| Crystal | Space group | System | Theory | Remark | Result |
|---|---|---|---|---|---|
| the reaction CH3C(CH)NC* → CH3C(C)NC* + H* on Ni(111) | - | - | optB88-vdW//rev-vdW-DF2 | not checked against measurements | reaction energy at infinite separation of the adsorbed species -0.25 eV |
| monoclinic HfO2 | P2_1/c, #14 | complex of a substitutional Nb impurity at the Hf site and the N interstitial, C1-symmetric defect with net charge +2 | HSE06 at r2SCAN's lattice | - | average distance between the defect N atom and 2 neighboring O atoms 1.430 angstrom |
| formation of the TaOBr⁺/Br⁻ ion pair in electron collisions with free TaOBr2 molecules | - | - | CCSD(T)//ωB97X-D3(BJ) | not checked against measurements | thermodynamic energy threshold E_thr at 0 K 9.12 eV |
| H3O⁺-assisted cleavage of the Si–O bond by H3PO4 in water for the Si(OSiH3)3-OH cluster model of SiO2 | - | 3 additional explicit water molecules, 1 M preassociated etchant, associative pathway | ωB97M-V/C-PCM//B3LYP-D4 | this method missed its lab check; in ωB97M-V/SMD it lies below a neighboring minimum, so is no barrier from that side | G_rel(TS2) at 25 °C (Si–O bond rupture, isolated reactants = 0) 57.0 kJ mol⁻¹ |
| clean (0001)-oriented α-Al2O3 surface | - | surface Al atom (bonded to 3 O, and to O of the adsorbate; 0.2 Å above the adsorbate-free surface's top heavy atom) beside reacted SiMe3(OH) (split into C2H7OSi (on Al and O) and CH3 (on Al)), θ = 0.73 nm⁻² | HSE06 ΔSCF on r2SCAN+rVV10 geometries | its lab check passed, but had no case like this; its calibration, in a metal, may not carry over; other products may be lower | Al 2p3/2 core ionization energy (relative to the vacuum level of the surface with no adsorbate, calibrated using one experimental peak) 78.58 eV |
| clean Ru(0001) vs. a-Si3N4, σ(NH2) = 4.3 nm⁻², σ(NH) = 4.3 nm⁻² | - | initial uptake of bis(ethylcyclopentadienyl)ruthenium after the inhibitor acetylacetone (enol) (100 Pa; a layer with a one-molecule gap in each cell wherever it stays), precursor pressure of 10 Pa | transition-state theory on rev-vdW-DF2//r2SCAN+rVV10 (no better than guessing on published processes) | this method missed its lab check on sticking probabilities; first steps on ideal surfaces, not a film's selectivity; one patch of a glass that a learned potential made; the slab has a lower form; this approach missed its lab check on selectivity; uptake on Ru(0001) may be too high; uptake on Si3N4 is rough | log10 of the uptake rate ratio of Ru(0001) to Si3N4 at 150 °C 23.0; log10 of the uptake rate ratio of Ru(0001) to Si3N4 at 250 °C 18.6; log10 of the uptake rate ratio of Ru(0001) to Si3N4 at 350 °C 15.6 |
| Ag_6 on bare Ge(100)-p(2×2) featuring buckled surface dimers, no passivation | - | not reacted with the substrate | GGA-PBEsol | the same calculation in r2SCAN+rVV10 missed its lab check; may include a change of the surface itself; an atom lies within the surface | energy of the heaped or upright form less the flat-lying form 0.57 eV |
| the gas-phase reaction Zr(NEtMe)(OMe)3 → Zr(NHMe)(OMe)3 + C2H4 | - | - | r2SCAN-D4//PBE0-D3(BJ) | not checked against measurements | enthalpy of reaction at 298 K 90.8 kJ mol⁻¹ |
| a-Si3N4 surface at coverages of 4.3 nm⁻² for NH2 and 4.3 nm⁻² for NH | - | etch step (*N)3Si(NH2) + HF(g) → (*N)3SiF + NH3(g) (HF replacing NH2), at the silicon atom originally bound to nitrogen at 1.73, 1.73, 1.79 and 1.79 Å, with the 1.73 Å bond being cleaved, 1.16 nm² slab model | RPBE//r2SCAN+rVV10 | not checked against measurements; its edge-sharing tetrahedra may be unusually reactive; one patch of a glass that a learned potential made; one site of one small amorphous model; the surface is metastable, as it has a lower form | ΔE_rxn with reactants and products at infinite separation -1.15 eV; ΔE (separated reactants → adsorbed products) -1.23 eV; energy required to desorb the volatile reaction product 0.07 eV |
| amorphous phase of InGaZnO4 (270 K/ps quench) | - | Zn atom (bonded to 5 O at 1.95 to 2.13 Å), undefected host, quenched structure no. 6 | HSE06 on r2SCAN geometries | such values missed their lab check; a learned potential made the glass | ⁶⁷Zn C_Q 26.8 MHz |
| Ruddlesden-Popper form of Ba2TiO4 | - | (001) film at 0% biaxial strain, space group Fmm2, the ideal Ruddlesden-Popper cell's axes a ≤ b | GGA-PBEsol | the same calculation in r2SCAN+rVV10 missed its lab check; functionals disagree on whether it's polar; the cell is polar, so this may be a frozen ferroelectric's response; r2SCAN+rVV10 missed a lab check of how strain shifts anatase's soft mode | soft-mode frequency along the a axis 92 cm⁻¹; frequency of the b-polarised soft phonon 92 cm⁻¹; soft phonon frequency for polarization along c 183 cm⁻¹; soft-mode share of the a-axis lattice permittivity 0.62; soft-mode fraction of the ionic dielectric constant along b 0.62; soft-mode fraction of the ionic dielectric constant along c 0.51 |
| zircon-type ZrSiO4 | - | vacancy on the Zr sublattice, charge -3, spin 1/2, about Cs symmetry, nucleus: Zr with 8 O at 2.10 to 2.31 Å, 4.22 Å from the atom with the most spin | r2SCAN on HSE06 geometries | this charge is never the stable one; the state is in doubt; the isotropic part lacks core polarization; in a test radical the isotropic part was over 25% off the all-electron value | Zr-91 spin-dipolar hyperfine constant A_dip (A∥ = A_iso + 2A_dip) -0.18 MHz |
| Si | Fd-3m, #227 | sheared along [11-2] on (111) with all other stress components relaxed to a constant 2 GPa hydrostatic tension, stress and strain in excess of their hydrostatic values | r²SCAN | - | ε⊥ (normal to the slip plane) at shear strain γ = 1.4% 0.0 %; ε⊥ (normal to the slip plane) at shear strain γ = 3.5% 0.0 %; ε⊥ (normal to the slip plane) at shear strain γ = 7% 0.1 %; ε⊥ (normal to the slip plane) at shear strain γ = 10.5% 0.2 %; ε⊥ (normal to the slip plane) at shear strain γ = 14% 0.2 %; ε⊥ (normal to the slip plane) at shear strain γ = 17.5% 0.2 % |
| reaction Ni(CO)4* → Ni(CO)3* + CO* on Ni/Si-terminated NiSi(111) precovered with 2.6 H per nm² | - | simulation cell of 1.16 nm² in the surface plane | rev-vdW-DF2 | this method missed its lab check on clean surfaces' barriers; an adsorbed state may be short-lived; only an estimate, as no saddle converged | intrinsic activation energy of the surface step, from the adsorbed reactant 0.04 eV |
| clean Mo(110) | - | reaction Mo(CO)6 → Mo(CO)5* + CO* at a full inhibitor layer of butanethiol (bound by BuSH → C4H9S* + ½ H2; 5.9 per nm²), less one molecule per cell,, lateral cell area: 1.54 nm² | rev-vdW-DF2//r2SCAN+rVV10 | not checked against measurements; a higher saddle may lie on the way; from a constrained structure, not a true saddle; the inhibitors move aside, over an unknown barrier | transition-state energy referenced to the reactants at infinite separation -1.09 eV; ΔETS, inhibited minus uninhibited surface, each at its best site 3.53 eV |
| the reaction N2* → 2 N* on Rh(111) precovered with 7.9 NH per nm² | - | 1.01 nm² cell | RPBE//rev-vdW-DF2 | not checked against measurements | reaction energy at infinite separation of the adsorbed species 2.19 eV |
| Y_Hf–V_O pair at the 180° (100) DW in polar o-phase HfO2 (Pca2_1) | - | tetragonal mode unflipped at the wall, zero polar-layer shift, total defect charge +1, sites (0, 0, 0) and (0.25, -0.25, -0.25) of the nonpolar prototype cell, 3-fold O site, areal pair density 1/(51 Å²) | LDA on r2SCAN+rVV10 geometries | not checked against measurements; the wall slides freely from some places; the fixed cell favours places midway through a step; the wall is held partway through a step, so it depends on the defects' spacing; uncorrected for its images' field, which can attract the wall | domain-wall binding energy of the defect (positive = bound) 0.474 eV |
| S on Se's site in free-standing monolayer PdSe2 (pentagonal) | - | - | rev-vdW-DF2 | - | stable charge state at midgap Fermi level 0.00 e |
| first intermediate of the wet-etch step in which aqueous H3PO4 breaks the Si-N bond of the silicon nitride cluster Si(NH2)2(OH)-NH2 | - | 3 further explicit waters, etchant at 1 mol/L, associative path; at this point: adduct | B3LYP-D4/C-PCM | - | interatomic distance r(Si-N) for the bond to the departing group 1.729 angstrom |
| a 2-atom Ir cluster on bare MgO(100) | - | lowest flat-lying form | r2SCAN+rVV10 | - | d_min(Ir-Ir) in the cluster 2.31 angstrom; min. distance to a surface oxygen atom 2.06 angstrom; cluster charge by Bader (QTAIM) partitioning -0.55 e; net Hirshfeld spin moment of the cluster 3.6 Bohr magnetons; cluster–substrate binding energy excluding the relaxation of the detached cluster (positive = bound) 2.73 eV |
| mercury–lead neutral-atom pair in isolation | - | lowest state found, referenced to the free atoms | scalar-relativistic r2SCAN | not checked against measurements | V(r = 0.45 Å) 8450.4 eV; V(r = 0.5 Å) 5909.6 eV; V(r = 0.6 Å) 3148.4 eV; V(r = 0.7 Å) 1802.0 eV; V(r = 0.8 Å) 1071.0 eV; V(r = 0.9 Å) 658.3 eV |
| zinc-blende Ge0.5Si0.5 | F-43m, #216 | substitutional Mg impurity at the Ge site, ordered configuration, charge state 0, spin S = 2/2, n_def = 1 × 10²⁰ cm⁻³ | PBEsol (partly with r2SCAN force constants) + T-matrix and Boltzmann transport | the same calculation in r2SCAN missed its lab check; leaves out scattering by the defect's spin or reorientation; the change in the bonds probably reaches beyond the atoms calculated; rough, as its electronic state depends on the k-points; the real, disordered material conducts heat much less well | κ_lat at 300 K with the defects modeled as pure mass disorder 80.3 W m-1 K-1; lattice thermal conductivity κL at 300 K including only the force-constant perturbation of the defect 37.4 W m-1 K-1 |
| HCl-exposed hydroxylated m-ZrO2(-111) (starting surface 4.5 bridging OH/nm², HCl uptake 4.5 per nm²) | - | removal of one surface atom as H2O(g), lateral cell area of 1.33 nm² | r2SCAN+rVV10 | not checked against measurements; a rebuilt layer, which a real surface needn't reach; an upper bound | ΔE_removal at the most favorable site found, with any ligands drawn from the surface 1.28 eV |
| surface reaction Al(CH3CH(CH2)CH3)Cl2(ads) → AlCl2(ads) + CH3CH(CH2)CH3(ads) on the Al termination of Al3Ti(110) | - | - | harmonic transition-state theory on RPBE//rev-vdW-DF2 | the saddle has no imaginary mode on a rigid slab | log10 kf(200 °C) in s⁻¹ 6.9; log10 kf(300 °C) in s⁻¹ 7.8; log10 kf(400 °C) in s⁻¹ 8.5; log₁₀(k_−1/s⁻¹), reverse step, per site with θ = 1 for each reacting adsorbate, T = 300 °C 8.5; log10 of the reaction probability per incident gas molecule at 300 °C -3.9 |
| Σ5 (110)/(7-10)[001] asymmetric tilt grain boundary in rock-salt TiN | - | - | PBEsol + Landauer transport | the same calculation in r2SCAN missed its lab check on pure metals' clean boundaries | specific resistance 1.82 fΩ m²; average electron reflection coefficient, incident from the (110) grain 70.1 %; average electron reflection coefficient, incident from the (7-10) grain 67.0 %; specific Landauer conductance (per unit area) 0.3759 ×10¹⁵ S/m² |
| reaction TaNBr* + H* → TaN* + HBr* on N-terminated ε-TaN(10-11) | - | - | rev-vdW-DF2 | this method puts whole depositions too far uphill | reaction energy at infinite separation of the adsorbed species 2.79 eV |
| layered hexagonal (held flat) AlN with Gd on 8.33% of the cation sites | - | clamped to the wurtzite phase's (0001) plane at +3% biaxial strain, one quasi-random Al44Gd4N48 cell | r2SCAN+rVV10 | not checked against measurements | total energy difference with respect to the wurtzite-phase film 225.9 meV per formula unit |
| Ru(MeCp)2 adsorbed on Ru(0001) | - | - | detailed balance with unit sticking on optB88-vdW//rev-vdW-DF2 | the same calculation in rev-vdW-DF2 missed its lab check on binding energies | common logarithm of the desorption rate coefficient k_des in s⁻¹ at 200 °C 3.9; common logarithm of the desorption rate coefficient k_des in s⁻¹ at 300 °C 6.2; common logarithm of the desorption rate coefficient k_des in s⁻¹ at 400 °C 7.8 |
| SiGe (F-43m) with a substitutional phosphorus concentration of 1.5×10²¹ cm⁻³ (6.25% of the silicon sublattice) | - | ordered-alloy model without spin-orbit coupling, periodic arrangement of neutral dopant atoms, undoped bulk r2SCAN cell dimensions | HSE06 on r2SCAN geometries | not checked against measurements | change in VBM energy due to doping, with the host atom cores as reference -0.104 eV; fraction of spectral weight preserved at the valence band edge 97 %; P character of the VBM 2.7 %; change in CBM energy due to doping, with the host atom cores as reference -0.130 eV; unfolded spectral weight of the conduction band minimum 96 %; atom-projected weight of P at the conduction band edge EC 6.9 % |
| gaseous Sn(OH)(Me-amd) | - | name: (N,N'-dimethylacetamidinato)(hydroxo)tin | PBE0-D3(BJ)//ωB97X-D3(BJ) | not checked against measurements | IE_v 7.79 eV; IE_ad 7.30 eV; EA_ad (rearranged anion structure) 0.25 eV; VDE of the rearranged anion 1.31 eV |
| clean W(110) | - | bis(diethylamino)silane adsorbed on a full inhibitor layer of butanethiol (bound by BuSH → C4H9* + S* + ½ H2; 2.7 per nm²), less one molecule per cell,, lateral cell area: 1.48 nm² | r2SCAN+rVV10 | not checked against measurements | molecular adsorption energy (negative if bound) -3.09 eV |
| CH2C* → CHC* + H* on Al/Ir-terminated IrAl(110) | - | - | r2SCAN+rVV10//rev-vdW-DF2 | not checked against measurements | reaction energy at infinite separation of the adsorbed species -0.23 eV |